Li(110)/ErMg(110) interface, fit 2 / r2SCAN+rVV10 / work of separation: 1.40 J/m² / minimum distance across the interface d_min: 2.92 angstrom / junction contact potential: -0.563 eV
NdS(100)/IrP3(100) interface / r2SCAN+rVV10 (remark: this method failed a lab check: work of separation) / work of separation: 2.07 J/m²
BP(111)B/InGaN2(010) [wurtzite (10-10)] interface / r2SCAN+rVV10 / work of separation: 2.86 J/m² / minimum distance across the interface d_min: 1.36 angstrom / interfacial dipole shift: 0.689 eV
ScAlN2(010) [wurtzite (10-10)]/orthorhombic SrZrO3(001) interface / r2SCAN+rVV10 / work of separation: 2.09 J/m² / minimum distance across the interface d_min: 2.03 angstrom / interfacial dipole shift: -0.500 eV